- reaction Ru(PhEt)(chd)* → Ru(chd)* + PhEt* on Ru(0001) precovered with 0.6 PhEt per nm², 1.59 nm² cell, PhEt: ethylbenzene, chd: 1,3-cyclohexadiene: r2SCAN+rVV10//rev-vdW-DF2 (remark: the same calculation in rev-vdW-DF2 missed its lab check on clean surfaces' barriers; the clean surface's value is doubtful; DFT didn't follow the whole path) transition-state energy relative to that on the clean surface, both referenced to the gas phase -0.11 eV